According to r²SCAN+rVV10//rev-vdW-DF2, the reaction CF2C(O)CHC(CF3)O* → CF2C(O)CC(CF3)O* + H* on Al/Cu-terminated η2-CuAl(001) (axes b < c < a) (remark: not checked against measurements) has a reaction energy for separately adsorbed reactants and products of 0.71 eV. According to PBEsol on r²SCAN geometries, an iridium substitutional on ruthenium (IrRu) in Ru$_2$Al$_3$ (I4/mmm, no. 139) (remark: not checked against measurements) has an Ir impurity formation energy, referenced to bulk Ir and bulk Ru of -0.70 eV. According to HSE, C on O's site next to Ca on Hf's site in monoclinic HfO2 (P21/c) (charge -1, spin 1/2, on the O site with 3 Hf at a mean 2.08 Å, about C1 symmetry, nucleus: Hf with 6 O at 2.03 to 2.28 Å and 1 C at 2.22 Å, 2.22 Å from the atom with the most spin) (remark: the isotropic part lacks core polarization) has a principal component of A(¹⁷⁷Hf) with the smallest absolute value of -17.3 MHz, a ¹⁷⁷Hf principal hyperfine coupling constant (middle by magnitude) of -20.7 MHz and a principal component of A(¹⁷⁷Hf) with the largest absolute value of -22.0 MHz. According to r²SCAN on HSE06 geometries, a cadmium substitutional on aluminum (CdAl) in α-aluminum(III) oxide (charge +1, spin 1, about C3 symmetry, nucleus: Al with 6 O at 1.85 to 1.98 Å, 1.88 Å from the atom with the most spin, mean of 3 alike) has a ²⁷Al C$_Q$ of 1.71 MHz and a Voronoi atomic spin population ρ of -0.001 electrons. According to r²SCAN ΔSCF, a Ga atom (neighbours O at 1.81, 1.86 and 1.93 Å; H at 1.58 Å; nearest metal Ga at 3.18 Å; 1.58 Å from the defect) at an O vacancy holding one H (charge -1; as H on metal; the missing O was bonded to 2 In and 1 Ga; nearest metals Ga at 1.6 Å, In at 2.4 Å, In at 2.5 Å, Ga at 3.2 Å and Ga at 3.4 Å) in amorphous In-Ga oxide (In:Ga = 1:2) (remark: not checked against measurements; a learned potential made the glass; metals trap two of the electrons, and in HSE06 such forms are almost never as stable as charge +1; includes a lasting rearrangement of the glass; without the cell's charged background, about 0.2 eV higher per unit of positive charge) has a Ga 2p core-level shift (CLS) from the mean Ga binding energy in the pristine film of 0.13 eV. According to r²SCAN+rVV10, a single Al adatom on Au(111) under 3% of biaxial compression (remark: not checked against measurements) has an adatom migration barrier for hopping in the most favourable direction of 0.102 eV and an exchange diffusion barrier with a surface atom of 0.299 eV. According to r²SCAN+rVV10, the reaction H(surface) + 1/2 F2(g) → F(surface) + 1/2 H2(g) on diamond(111), with one H on each top C atom, after replacing 4.6 H per nm² by F (0.88 nm² supercell) (remark: this method missed its lab check on metals) has an average reaction energy from zero to this coverage of -2.17 eV. According to LAK on r²SCAN geometries, an O atom (bonded to 3 In; to 4 In without the defect; 3.04 Å from the defect) at interstitial H (charge -1; as H on metal; nearest metals In at 1.9 Å, In at 2.1 Å, In at 2.9 Å, In at 3.3 Å and In at 3.4 Å) in In$_2$O$_3$ with an amorphous structure (remark: such values missed their lab check; a learned potential made the glass; usually not the lowest form at this charge) has a ¹⁷O quadrupole coupling constant (C_Q) of -3.20 MHz.